DFT results

Formula	Space group	System	Theory	Remark	Result	measured
Cr3GeC	Cmcm	In substituting for Ge, 1 in 6	DFT (PBEsol)	doubtful	cell spin magnetic moment 3.042 μ_B	-
cubic CaMgAgGa	F-43m, No. 216	Cd replacing Ag, on 1 of 8 sublattice sites	DFT (PBEsol)	-	DOS near EF (about ±0.4 eV) 0.413 states/eV per atom	-
KAgF5	-	(100) film, about 13 Å thick (on the ordered crystal's own axes)	DFT (PBEsol)	-	lattice parameter a 4.167 Å; length of lattice vector b 6.136 Å; mean distance to the closest neighbouring atom 2.054 Å; height difference Δz between the highest and lowest atoms 11.27 Å	-
CaLaAl2Si2	P-3m1	neutral Ca vacancy, 24-atom cell, from the pure elements	GAM	doubtful: it relaxed to a cell whose proportions differ from the given one's by over 8%	formation energy 2.70 eV	-
monoclinic ZnMoO4 (zinc molybdate)	P2/c, No. 13	-	MS-B86bl	-	calculated largest energy gap near the Fermi level 2.350 eV; calculated ε(lowest unoccupied) − ε(highest occupied) 2.350 eV	band gap = 3.22 eV (wolframite)
Tl4ZrS4	C2/m	Zn substituting for Tl (4-fold site), 1 in 12	DFT (LDA)	-	calculated ε(lowest unoccupied) − ε(highest occupied) 0.000 eV	-
Sr2CaAl9	R-3m	neutral Al vacancy (site 3 of 3), 48-atom cell	HISS	-	DOS near EF (about ±0.4 eV) 0.329 states/eV per atom	-
orthorhombic Na2PdSe2	Cmc21, No. 36	(100)-oriented surface, film thickness 3.7 Å	DFT (PBEsol)	-	surface energy σ 0.62 J/m2	-
tetragonal Ta8Ir	I4/mmm, No. 139	-	HSE12s	-	DOS near EF (about ±0.2 eV) 0.772 states/eV per atom	-
V8Mo3WNi4	I4/mmm	-	DFT (r2SCAN)	-	DOS near EF (about ±0.4 eV) 1.163 states/eV per atom	-
tetragonal Ti6CuRhPt4	I4/mmm, No. 139	-	DFT (PBEsol)	-	speed of sound (longitudinal, polycrystalline) 5.125 km/s; speed of sound (shear waves, polycrystal) 2.582 km/s; Debye temperature from elastic constants 352.2 K	-
Mg2ZrO4	C2/m	neutral Mg vacancy, 42-atom cell	optB88-vdW	-	cell spin magnetic moment 2 μ_B; maximum atom-resolved spin moment 0.468 μ_B	-